First-principles data

crystal  space group  method  N(E) within ~0.4 eV of EF [states/eV per atom]  DOS spin polarization near EF [%]  highest spin moment of any atom [μB]
ZrVS4  Pc  r2SCAN  0.218  80.70  1.314